First-principles data

| Compound | Space group | Theory | Remark | Result |
|---|---|---|---|---|
| PdGaO2 | P6_3/mmc | r²SCAN | metallic, and in good metals electrons carry most of the heat | electronic part of the thermal conductivity at 300 K derived from the electrical resistivity via the W–F law 130 W/(m·K); K/μ 2.38; P-wave velocity VP 6.22 km s⁻¹; shear sound velocity 3.23 km s⁻¹; mean sound velocity vm 3.61 km s⁻¹; Debye temperature θD 480 K; κL,min 1.4 W/(m·K) |
| Ba7SbSe5 | Cmcm | r²SCAN+rVV10 | - | G 18.5 GPa; Young's modulus E 46.9 GPa; Poisson's ratio σ 0.27; density ρ 4.90 g/cm^3; bulk modulus under hydrostatic loading 33.9 GPa; A^U 0.41 |
| Rb2VF6 | Immm | r²SCAN+U | - | electron DOS effective mass 12 mₑ; CB effective density of states at 300 K 1.1e+21 cm^-3; ΔE to next CB (same spin) 0.00 eV; energy separation to the opposite-spin conduction band minimum 0.72 eV; hole effective mass mh* 45 mₑ; density-of-states mass md* for holes 12 mₑ |
| BiNiSc2O6 | R3 | r²SCAN+U | - | ⟨q_Bader⟩(Bi) 2.11 e; ⟨q_Bader⟩(Ni) 1.35 e; ⟨q_Bader⟩(Sc) 2.10 e; ⟨q_Bader⟩(O) -1.28 e |